DFT results

Formula; Symmetry; System; Theory; (+/2+) defect level above the top of the valence band [eV]; (+/2+) defect level below the bottom of the conduction band [eV]; (0/+) defect level above the top of the valence band [eV]; (0/+) defect level below the bottom of the conduction band [eV]
zinc-blende BP; F-43m; Cl on P's site; HSE06 hybrid DFT; 0.75; 1.21; 1.38; 0.58